| Formula | Symmetry | Method | Remark | Highest-frequency Γ mode without LO–TO splitting [cm-1] |
|---|---|---|---|---|
| Ni3O4 | Fd-3m | PBEsol | without LO-TO splitting | 650 |
| FePd₂Ni₃ | P4mm | MACE-MPA-0 (machine-learned potential) | without LO-TO splitting | 243 |